Calculated properties

Compound  Symmetry  Case  Theory  Remark  Result
C (carbon)  Fd$\bar{3}$m  O$_{\mathrm{C}}$ defect, charge state -2  DFT-HSE06  from a small supercell, whose images affect the defect strongly  separation between the oxygen atom and each of its 2 nearest carbon atoms 1.36 Å; longitudinal force constant Φ$_{L}$(O–C) for the 2 C atoms nearest to O 25.8 eV/Å²; 3rd to 4th shortest O–C interatomic distance 2.11 Å; radial force constant per pair for the 3rd to 4th shortest O–C distances 11.4 eV/Å²
4H-silicon carbide  P6$_{3}$mc  O$_{\mathrm{i}}$ defect, polytype 4H, total charge Q = -2  DFT-PBEsol  -  O–C distance (4th to 6th nearest C atoms) 2.32 Å; O–C stretching force constant for the 4th to 6th nearest C atoms 7.7 eV/Å²